First-principles data

r2SCAN+rVV10 gives EtSH adsorbed on α-cristobalite SiO2(101) with 4.9 single silanols per nm² (coverage 0.61 per nm², intact) (remark: this method missed its lab check) an adsorption energy (negative if bound) of -0.62 eV.
rev-vdW-DF2 gives cyclo[C(CO)CHCHCHCH] adsorbed on Rh(211) (remark: this method missed its lab check) an adsorption energy (negative if bound) of -3.79 eV and a formation energy (against H2O(g), CH4(g) and H2(g)) of 5.39 eV.
ωB97M-V//r2SCAN+rVV10 gives Si₂H₆/monolayer MoS₂, freestanding (not dissociated, surface concentration 0.72E14 cm-2) (remark: not checked against measurements) an adsorption energy (negative if bound) of -0.38 eV.
vdW-DF2 gives the clean (110) surface of molybdenum with adsorbed N,N-dimethyltrimethylsilylamine (not dissociated, surface concentration 0.89E14 cm-2) (remark: the same calculation in r2SCAN+rVV10 missed its lab check; at best metastable, as a reacted form is lower in r2SCAN+rVV10) an adsorption energy (negative if bound) of -0.65 eV.
rev-vdW-DF2//r2SCAN+rVV10 gives atomic Br adsorbed on bare anatase TiO2(101) (surface coverage 0.86 /nm²) (remark: not checked against measurements) an adsorption energy (negative if bound) of -0.55 eV and an adsorption energy (against half a free Br2 molecule) of 0.69 eV.
r2SCAN+rVV10//rev-vdW-DF2 gives cyclo[CH₂CH₂CH₂CH₂CH₂]* on Ru(10-11) (remark: the same calculation in rev-vdW-DF2 missed its lab check) an adsorption energy (negative if bound) of -0.82 eV and a formation energy (against CH4(g) and H2(g)) of 3.11 eV.
RPBE//rev-vdW-DF2 gives Ta(CH3)3Cl2 adsorbed on Si-terminated TaSi2(10-12) (remark: the same calculation in rev-vdW-DF2 missed its lab check) an adsorption energy (negative if bound) of 0.88 eV and a formation energy (against Ta(s), CH4(g), HCl(g) and H2(g)) of 1.94 eV.
RPBE//rev-vdW-DF2 predicts that Al(CH₃)₂Cl/IrAl(110) with mixed Al/Ir termination (remark: the same calculation in rev-vdW-DF2 missed its lab check) has an adsorption energy (negative if bound) of -0.87 eV and a formation energy (against Al(s), CH4(g), HCl(g) and H2(g)) of -0.62 eV.
r2SCAN+rVV10 gives hexafluorobutadiene adsorbed on hydroxylated α-Al2O3(0001), with 15.3 bridging OH per nm² (not dissociated, surface concentration 0.73E14 cm-2) (remark: not checked against measurements) an adsorption energy (negative if bound) of -0.70 eV.
ωB97M-V//r2SCAN+rVV10 predicts that GaMe3 adsorbed on amorphous Si3N4 with 4.3 NH2 and 4.3 NH per nm² (not dissociated, surface concentration 0.86E14 cm-2) (remark: not checked against measurements; one small patch, and a learned potential made the glass; the surface is metastable, as it has a lower form) has an adsorption energy (negative if bound) of -1.26 eV.
r2SCAN+rVV10 predicts that AlMe2(OiPr) adsorbed on amorphous HfO2 with 6.7 OH per nm² (not dissociated, surface concentration 0.84E14 cm-2) (remark: not checked against measurements; one small patch, and a learned potential made the glass; counts from the monomer, though the vapour can be largely dimers) has an adsorption energy (negative if bound) of -2.68 eV.
r2SCAN+rVV10 predicts that ZnEt2 on the adsorbate-free Ti(0001) surface (not dissociated, surface concentration 0.84E14 cm-2) (remark: this method missed its lab check; the slab's magnetism is unchecked; the slab's magnetism is probably much exaggerated; at best metastable, as a reacted form is lower in r2SCAN+rVV10) has an adsorption energy (negative if bound) of -1.89 eV.
RPBE-D3//r2SCAN+rVV10 predicts that Br₂ adsorbed on clean Ge(100)-(2×2), primitive cell, buckled dimers (not dissociated, surface concentration 0.78E14 cm-2) (remark: the same calculation in r2SCAN+rVV10 missed its lab check; the gap nearly closes, so it's sensitive to the cell and method; at best metastable, as a reacted form is lower in r2SCAN+rVV10) has an adsorption energy (negative if bound) of -0.89 eV.
optB88-vdW//rev-vdW-DF2 gives atomic Cl adsorbed on Si-terminated CoSi2(111) precovered with 8.1 Cl per nm² (simulation cell of 1.12 nm² in the surface plane) (remark: the same calculation in rev-vdW-DF2 missed its lab check on clean surfaces; the surface itself rearranges) an adsorption energy (negative if bound) of -1.68 eV and a change in adsorption energy from the clean surface (positive if weaker) of 1.48 eV.
rev-vdW-DF2//r2SCAN+rVV10 predicts that tricarbonyl(1,3-cyclohexadiene)ruthenium adsorbed on hydroxylated monoclinic ZrO2(-111), with 4.5 bridging OH per nm² (not dissociated, surface concentration 0.75E14 cm-2) (remark: not checked against measurements) has an adsorption energy (negative if bound) of -0.63 eV.
rev-vdW-DF2 gives O₂ on (1×1)-H/Co(0001), H at fcc sites (not dissociated, surface concentration 1.19E14 cm-2) (remark: not checked against measurements; at best metastable, as a reacted form is lower in r2SCAN+rVV10) an adsorption energy (negative if bound) of -0.11 eV.